Compound	System	Method	Remark	Electric quadrupole coupling constant C_Q of the O-17 nucleus [MHz]	Electric field gradient asymmetry parameter
a-InGaZnO4 (low density, 5.53 g/cc)	O atom (bonded to 1 In, 1 Ga and 2 Zn; 3.35 Å from the defect) at an O vacancy holding one H (charge +1; as H on metal; the missing O was bonded to 2 In and 1 Zn; nearest metals In at 1.9 Å, In at 2.0 Å, In at 3.2 Å, Zn at 3.4 Å and In at 3.4 Å)	r2SCAN	such values missed their lab check; a learned potential made the glass; includes a lasting rearrangement of the glass; the sign means little, as η is near 1	-2.67	0.92